ωB97X-D3(BJ) run on gaseous MoO2FCl⁻, doublet, anion of: chlorofluorodioxomolybdenum finished: O-Mo-O angle = 117 degrees